First-principles data

compound & system & functional & remark & As 3d ΔBE due to the defect (initial state, single atom, r = 1.5 Å from the defect centre) [eV] & Ga 2p ΔBE due to the defect (initial state, single atom, r = 2.4 Å from the defect centre) [eV] & O 1s ΔBE due to the defect (initial state, single atom, r = 2.8 Å from the defect centre) [eV] & Ga 2p ΔBE due to the defect (initial state, single atom, r = 3.0 Å from the defect centre) [eV] & Al 2p ΔBE due to the defect (initial state, single atom, r = 3.0 Å from the defect centre) [eV] & Al 2p ΔBE due to the defect (initial state, single atom, r = 3.2 Å from the defect centre) [eV] \\
\hline
Al$_2$O$_3$ on arsenic-terminated (001) GaAs & As dangling bond (backed by two Ga) with added Cl (charge 0; 0.5 Å into the GaAs from the interface; nearest its centre are As at 1.5 Å, Cl at 1.5 Å and Ga at 2.4 Å) in a stack & PBEsol on HSE06 geometries & atoms' shifts narrowly missed their lab check; one small model of the interface; the passivant doesn't stay bonded at the defect; the defect has rebonded away from its first site & 0.21 & -0.02 & -0.40 & 0.03 & -0.26 & -0.11 \\